Calculated properties

Calculations on orthorhombic SnPt6Ni5 (Immm) with r2SCAN meta-GGA yield a number of electrons in occupied 5p states per Sn atom of 2.8 and an occupied Sn 5p band center relative to the Fermi level of -5.08 eV.

With r²SCAN+U, we obtain for orthorhombic UFeO4 (Pca2_1) a number of electrons in occupied 3d states per Fe atom of 6.1, an occupied Fe 3d band center relative to the valence band maximum of -3.53 eV, a number of electrons in occupied 6d states per U atom of 1.6, an occupied U 6d band center relative to the valence band maximum of -5.03 eV, a number of electrons in occupied 5f states per U atom of 2.4 and an occupied U 5f band center relative to the valence band maximum of -3.38 eV.

With r2SCAN meta-GGA, we obtain for hexagonal SnMnSc (P-62m) a number of electrons in occupied 3d states per Sc atom of 1.9, an occupied Sc 3d band center relative to the Fermi level of -1.83 eV, a number of electrons in occupied 3d states per Mn atom of 5.6, an occupied Mn 3d band center relative to the Fermi level of -3.24 eV, a number of electrons in occupied 5s states per Sn atom of 1.4 and an occupied Sn 5s band center relative to the Fermi level of -8.25 eV.

With r²SCAN+U, we obtain for trigonal GaCoCuF6 (P-31c) a number of electrons in occupied 3d states per Cu atom of 9.9, an occupied Cu 3d band center relative to the valence band maximum of -0.36 eV, a number of electrons in occupied 3d states per Co atom of 7.1, an occupied Co 3d band center relative to the valence band maximum of -5.33 eV, a number of electrons in occupied 4s states per Ga atom of 0.4 and an occupied Ga 4s band center relative to the valence band maximum of -10.37 eV.

Calculations on Rb2LaF6 (P-62m) with r2SCAN meta-GGA yield a number of electrons in occupied 4p states per Rb atom of 6.0, an occupied Rb 4p band center relative to the Fermi level of -6.61 eV, a number of electrons in occupied 5d states per La atom of 0.9, an occupied La 5d band center relative to the Fermi level of -1.81 eV, a number of electrons in occupied 4f states per La atom of 0.2 and an occupied La 4f band center relative to the Fermi level of -1.13 eV.

Calculations on monoclinic Mo2SmSbO9 (C2/c) with r2SCAN meta-GGA yield a number of electrons in occupied 5p states per Sb atom of 1.5, an occupied Sb 5p band center relative to the valence band maximum of -3.11 eV, a number of electrons in occupied 2p states per O atom of 4.8 and an occupied O 2p band center relative to the valence band maximum of -2.57 eV.

With r2SCAN meta-GGA, we obtain for hexagonal Ti5Ge3N (P6_3/mcm) a number of electrons in occupied 2p states per N atom of 4.1 and an occupied N 2p band center relative to the Fermi level of -4.95 eV.

With r²SCAN+rVV10, we obtain for tetragonal BiNa2SbSe4 (I-4m2) a number of electrons in occupied 4p states per Se atom of 4.8 and an occupied Se 4p band center relative to the valence band maximum of -2.44 eV.

With r2SCAN meta-GGA, we obtain for tetragonal CeSrLi2F8 (I-4) a number of electrons in occupied 5d states per Ce atom of 1.1, an occupied Ce 5d band center relative to the valence band maximum of -2.14 eV, a number of electrons in occupied 4f states per Ce atom of 0.7, an occupied Ce 4f band center relative to the valence band maximum of -1.14 eV, a number of electrons in occupied 2p states per F atom of 5.6 and an occupied F 2p band center relative to the valence band maximum of -1.05 eV.

With r2SCAN meta-GGA, we obtain for Na2ZnGeO4 (Pc) a number of electrons in occupied 2p states per O atom of 5.2 and an occupied O 2p band center relative to the valence band maximum of -1.82 eV.

Calculations on tetragonal AlPtNiMn (I-4m2) with r2SCAN meta-GGA yield a number of electrons in occupied 3p states per Al atom of 2.6 and an occupied Al 3p band center relative to the Fermi level of -4.25 eV.

With r²SCAN+U, we obtain for rhombohedral SnMnF6 (R-3) a number of electrons in occupied 3d states per Mn atom of 5.1, an occupied Mn 3d band center relative to the valence band maximum of -1.51 eV, a number of electrons in occupied 5s states per Sn atom of 0.5, an occupied Sn 5s band center relative to the valence band maximum of -8.22 eV, a number of electrons in occupied 5p states per Sn atom of 0.6 and an occupied Sn 5p band center relative to the valence band maximum of -5.77 eV.

Calculations on triclinic C32H20Cu2Mo4N4O17 (P-1) with r²SCAN+rVV10 yield a number of electrons in occupied 2p states per N atom of 3.6, an occupied N 2p band center relative to the valence band maximum of -5.14 eV, a number of electrons in occupied 1s states per H atom of 0.7, an occupied H 1s band center relative to the valence band maximum of -5.98 eV, a number of electrons in occupied 3d states per Cu atom of 9.2 and an occupied Cu 3d band center relative to the valence band maximum of -2.01 eV.

With r2SCAN meta-GGA, we obtain for Cu2NiCr3Se8 (R-3m) a number of electrons in occupied 3d states per Cu atom of 9.6, an occupied Cu 3d band center relative to the Fermi level of -2.39 eV, a number of electrons in occupied 3d states per Ni atom of 8.6, an occupied Ni 3d band center relative to the Fermi level of -2.51 eV, a number of electrons in occupied 3d states per Cr atom of 4.8 and an occupied Cr 3d band center relative to the Fermi level of -2.16 eV.

With r2SCAN meta-GGA, we obtain for monoclinic TaTiAcO6 (C2) a number of electrons in occupied 5d states per Ta atom of 2.3, an occupied Ta 5d band center relative to the valence band maximum of -3.39 eV, a number of electrons in occupied 2p states per O atom of 4.9 and an occupied O 2p band center relative to the valence band maximum of -1.91 eV.

With r2SCAN meta-GGA, we obtain for orthorhombic Bi7O6F9 (Aem2) a number of electrons in occupied 6s states per Bi atom of 1.8, an occupied Bi 6s band center relative to the valence band maximum of -8.01 eV, a number of electrons in occupied 6p states per Bi atom of 1.2, an occupied Bi 6p band center relative to the valence band maximum of -3.78 eV, a number of electrons in occupied 2p states per O atom of 5.0 and an occupied O 2p band center relative to the valence band maximum of -2.16 eV.

With r2SCAN meta-GGA, we obtain for orthorhombic BiAu2Ag5 (Immm) a number of electrons in occupied 4d states per Ag atom of 9.9, an occupied Ag 4d band center relative to the Fermi level of -4.61 eV, a number of electrons in occupied 5d states per Au atom of 9.8, an occupied Au 5d band center relative to the Fermi level of -4.36 eV, a number of electrons in occupied 6s states per Bi atom of 1.9 and an occupied Bi 6s band center relative to the Fermi level of -10.95 eV.

With r2SCAN meta-GGA, we obtain for rhombohedral ordered AgIn0.5Ga0.5 (R3m) a number of electrons in occupied 4d states per Ag atom of 9.8, an occupied Ag 4d band center relative to the Fermi level of -5.23 eV, a number of electrons in occupied 5s states per In atom of 1.2, an occupied In 5s band center relative to the Fermi level of -5.61 eV, a number of electrons in occupied 5p states per In atom of 2.2 and an occupied In 5p band center relative to the Fermi level of -3.95 eV.

Calculations on trigonal IrNiAsO6 (P-31c) with r²SCAN+U yield a number of electrons in occupied 4p states per As atom of 1.1, an occupied As 4p band center relative to the Fermi level of -7.00 eV, a number of electrons in occupied 2p states per O atom of 4.9 and an occupied O 2p band center relative to the Fermi level of -4.42 eV.

Calculations on rhombohedral Mn3CrW2 (R-3m) with r2SCAN meta-GGA yield a number of electrons in occupied 5d states per W atom of 5.0, an occupied W 5d band center relative to the Fermi level of -2.72 eV, a number of electrons in occupied 3d states per Cr atom of 5.2, an occupied Cr 3d band center relative to the Fermi level of -2.81 eV, a number of electrons in occupied 3d states per Mn atom of 5.8 and an occupied Mn 3d band center relative to the Fermi level of -2.55 eV.

With r²SCAN+rVV10, we obtain for triclinic C10H10N2O (P-1) a number of electrons in occupied 2p states per C atom of 2.7, an occupied C 2p band center relative to the valence band maximum of -4.86 eV, a number of electrons in occupied 1s states per H atom of 0.7, an occupied H 1s band center relative to the valence band maximum of -5.65 eV, a number of electrons in occupied 2p states per O atom of 4.6 and an occupied O 2p band center relative to the valence band maximum of -3.39 eV.

Calculations on Cu2GeTeSe2 (Imm2) with r2SCAN meta-GGA yield a number of electrons in occupied 3d states per Cu atom of 9.8, an occupied Cu 3d band center relative to the Fermi level of -2.41 eV, a number of electrons in occupied 4s states per Ge atom of 1.4, an occupied Ge 4s band center relative to the Fermi level of -10.02 eV, a number of electrons in occupied 4p states per Ge atom of 2.3 and a number of electrons in occupied 5s states per Te atom of 1.8.

Calculations on orthorhombic Ag4BrCl2F (Pmn2_1) with r²SCAN+rVV10 yield a number of electrons in occupied 4d states per Ag atom of 9.9, an occupied Ag 4d band center relative to the valence band maximum of -2.55 eV, a number of electrons in occupied 4p states per Br atom of 5.5, an occupied Br 4p band center relative to the valence band maximum of -3.23 eV, a number of electrons in occupied 3p states per Cl atom of 5.5 and an occupied Cl 3p band center relative to the valence band maximum of -3.70 eV.

With r2SCAN meta-GGA, we obtain for hexagonal Ga3PtY3Ge2 (P-62m) a number of electrons in occupied 4p states per Ga atom of 2.2, an occupied Ga 4p band center relative to the Fermi level of -3.93 eV, a number of electrons in occupied 4s states per Ge atom of 1.3, an occupied Ge 4s band center relative to the Fermi level of -9.16 eV, a number of electrons in occupied 4p states per Ge atom of 2.9 and an occupied Ge 4p band center relative to the Fermi level of -3.18 eV.